First-principles data

According to LAK, Hf5InN6 [C2/m, #12] (remark: doubtful: it includes the strain energy of another functional's geometry) has a ΔE_f of -1.38 eV per atom.
At the r2SCAN+rVV10 level, Ge5C7 [P3m1, #156] (P = 1 GPa) shows a volume of 11.3 Å³ per atom.
According to TASK, hafnium germanate [Cmmm, #65] has an orientationally averaged effective hole mass (harmonic average) of 1.732 m0.
According to PBE+U, SrInCrF6 [P-31c] has a magnetic moment per atom of 0.33 μB per atom.
According to LAK, ordered Ge0.75Si0.25O2 [C2/m, #12] (+2% [001] uniaxial strain, lateral dimensions fixed) has an orientationally averaged effective hole mass (harmonic average) of 1.373 m0, an E_strained − E_unstrained of 3.047 meV/atom and an applied uniaxial stress (σ > 0 for tension) of 7.166 GPa.
At the B3LYP level, Na3CuO3 [P42/mnm, #136] (+0.75% isotropic strain within the (110) plane) shows a calculated bandgap energy of 3.03 eV.
At the r²SCAN level, Ta4WN5 [P-6m2, #187] (uniaxial strain ∥ [0001]: +1%) shows a unit-cell edge length a of 2.925 Å, a cell parameter along the c axis of 14.52 Å, a density ρ of 15.08 g/cm³, a mean nearest-neighbour distance of 2.221 Å, a smallest first-neighbour distance of nitrogen of 2.204 Å and a d_max from N to its first coordination shell of 2.239 Å.
According to LDA, ZnSnO2 [P4mm] has a volume of 15.6 Å³ per atom.